Computed values

[DFT-HSE06] rhombohedral YNaSSe(11-20) slab [#160], 8.0-Å-thick slab: electron affinity = 2.4 eV